Calculated properties

formula  space group  case  functional  remark  result
MgCd₂  C2/m, #12  -1% equibiaxial strain in (001)  DFT (PBEsol)  -  volume 20 Å³ per atom
KLaTi₂O₆  I4̄2m, #121  -  DFT (r2SCAN)  doubtful  mean electron effective mass 1.13 electron masses